DFT results

| formula | space group | system | theory | WF [eV] | observed |
|---|---|---|---|---|---|
| delafossite CuInO2 | R-3m | (10-10) surface, 4.8 Å film | RPBE | 5.36 | - |
| PdNiGe2 | - | thin (100)-oriented layer, about 9 Å thick (on the ordered crystal's own axes), with Pt for the outermost Ni | r2SCAN | 4.84 | - |
| Ni2GeSi | P21 | (001) surface, 9.2 Å film | LDA | 4.61 | - |
| WC-type NbN | P-6m2 | (11-20) surface, 4.4 Å film | RPBE | 3.65 | NbN (phase not stated): work function = 3.92 eV |
| V2NbTa2C5 | Immm | (0 0 1) facet, 23.0 Å film | r2SCAN | 4.08 | - |
| C11b WSi2 | - | (0 0 1) facet, 3.9 Å film | PBE | 4.52 | WSi2 (I4/mmm): work function = 4.7 eV (approximate mid-value of reported values) |
| Rh2CoNi2Al5 | C2/m | (1 0 0) facet, 17.6 Å film | PBEsol | 4.40 | - |
| Li2TaSbN4 | C2/m | (0 1 0) facet, 6.1 Å film | LDA | 5.46 | - |
| MnPdGe | - | thin (10-10)-oriented layer, about 10 Å thick, with Pt for the outermost Pd | RPBE | 4.53 | - |
| NiHgAl4 | R-3m | (11-20) facet, 6.2 Å film | LDA | 4.39 | - |
| HfW | Pm-3m | (110) surface, 7.0 Å film | PBEsol | 4.66 | - |
| CaGe | Cmcm | (0 0 1) facet, 7.9 Å film | r2SCAN | 3.51 | - |